First-principles data

At the r2SCAN+rVV10 level, O₂Sc₂Te (space group P6₃/mmc) shows a net spin moment of 0.00 μB per atom. At the r2SCAN level, GeY₂ (space group R3̄) (remark: the magnetic order is undecided) shows a net spin moment of 0.02 μB per atom. According to r2SCAN+rVV10, MgSi2Se5 (space group Pmma) has a net spin moment of 0.00 μB per atom. According to r2SCAN+rVV10, Se₆TaV₂Zr (space group P1) has a net spin moment of 0.00 μB per atom. At the r2SCAN level, Mn₃Nb₂V (space group R3̄m) shows a net spin moment of 0.67 μB per atom. At the r2SCAN level, Mo₂O₆Sn (space group P2₁/c) shows a net spin moment of 0.00 μB per atom. According to r2SCAN+U+rVV10, Bi2Co2O5 (space group I4/mmm) has a net spin moment of 0.00 μB per atom. At the HSE06 level, GeHf₂N₄ (space group Pmma) shows a net spin moment of 0.00 μB per atom. According to r2SCAN, Ba₃InN₄Sc (space group P2₁/m) has a net spin moment of 0.00 μB per atom. According to r2SCAN+rVV10, YRuGaSb3 (space group P4/nmm) has a net spin moment of 0.00 μB per atom. At the r2SCAN level, Ba₂CuN₃Zr (space group P4mm) shows a net spin moment of 0.00 μB per atom. According to r2SCAN+rVV10, Pb3O2 (space group Pbcm) has a net spin moment of 0.00 μB per atom. According to r2SCAN, C₂GaMn₂Ti (space group P6₃/mmc) has a net spin moment of 0.00 μB per atom. At the r2SCAN+rVV10 level, NbNi3Se5 (space group P-3) shows a net spin moment of 0.03 μB per atom. At the r2SCAN level, AlAs₂GaSZn (space group P3m1) shows a net spin moment of 0.00 μB per atom. At the r2SCAN level, AlInS₃ (space group P6₁) shows a net spin moment of 0.00 μB per atom.